Computed values

Cu2O (Pn-3m), Cl on O's site next to Cl on O's site, charge -2, atom: Cu with 1 O at 2.09 Å and 6 Cu at 2.41 to 2.69 Å, bonded to the defect's own Cu
functional: HSE06 ΔSCF on r²SCAN geometries
remark: such values missed their lab check, which had only other elements
core-level Cu 2p binding-energy shift (relative to the perfect crystal): -1.20 eV